| crystal | space group | case | functional | remark | closest Nb···Nb contact [Å] | minimum interatomic distance r_min for Nb-Ni pairs [Å] | minimum interatomic distance r_min for Nb-Si pairs [Å] | closest Ni···Ni contact [Å] | minimum interatomic distance r_min for Ni-Si pairs [Å] | closest Si···Si contact [Å] |
|---|---|---|---|---|---|---|---|---|---|---|
| NiSi | Pnma | randomly placed Nb atoms on Ni sites, 12.0 per 100 lattice sites, or 24% of the Ni sites | GGA-PBEsol | the lattice partly rebuilt itself on relaxing; a cell changed shape, which a film might not allow; not fully relaxed | 2.66 | 2.48 | 2.44 | 2.42 | 2.14 | 2.35 |